Simulation summary

With r2SCAN+rVV10, we obtain for Hg4TeSe3 (space group Pmn21) (remark: has imaginary modes) a minimum phonon frequency (negative if imaginary) of -6 cm^-1. Calculations on Sr3Ga2N4 (strontium gallium nitride) (space group C2/c) (temp. 600 K) with DFT-r2SCAN yield a cubic anharmonic force as a percentage of the harmonic force at classical thermal displacements of 24, a 4ph percentage of the scattering rate of heat-carrying modes of 10 and a coherence contribution to lattice thermal conductivity in percent of 22. Calculations on H2O (space group Cmc21) with r2SCAN+rVV10 yield a vibrational free energy at 50 K of 235 meV per atom, a vibrational free energy at 100 K of 234 meV per atom, a vibrational free energy at 200 K of 228 meV per atom, a vibrational free energy at 298 K of 218 meV per atom, a vibrational free energy at 600 K of 168 meV per atom and a vibrational free energy at 1000 K of 67 meV per atom. Calculations on NaCu3Ru4O12 (space group Im-3) with DFT-r2SCAN (remark: may be too low, without LO-TO splitting) yield a maximum phonon wavenumber of 666 cm^-1. With DFT-r2SCAN, we obtain for Bi2Ge3O9 (space group P63/m) a temperature derivative of thermal pressure in the a direction at 300 K of 0.91 MPa/K, a thermal pressure slope ∂Pth/∂T along b at 300 K of 0.91 MPa/K and a thermal pressure coefficient along the c axis at 300 K of 0.28 MPa/K. Calculations on mobile electrons in ZnGeAsP (space group R3m) with r2SCAN + SOC (remark: The undoped crystal's own electrons and holes change the coefficient by 10 μV/K or more up to 10¹⁹ per cm³ at 300 K, up to 10²⁰ at 600 K and up to 10²⁰ at 900 K, and the second set's often at heavier doping and lower temperature too. Those values hang on the overlap, and on giving electrons and holes the same relaxation time. r2SCAN can close a real gap. HSE06 gives these bands a gap of 0.04 eV) yield a S (300 K, doping 1e+18 cm⁻³) of -77 uV/K, a S (300 K, doping 1e+19 cm⁻³) of -101 uV/K, a S (300 K, doping 1e+20 cm⁻³) of -106 uV/K and a S (300 K, doping 1e+21 cm⁻³) of -26 uV/K. With DFT-r2SCAN, we obtain for MgHgO2 (magnesium mercury oxide) (space group R-3m) a calculated smallest direct gap including spin–orbit coupling (SOC) of 2.77 eV. Calculations on mobile electrons in CaBiSbO6 (space group P-31c) with HSE06 + SOC yield a S (900 K, doping 1e+18 cm⁻³) of -543 uV/K, a S (900 K, doping 1e+19 cm⁻³) of -347 uV/K and a S (900 K, doping 1e+20 cm⁻³) of -165 uV/K.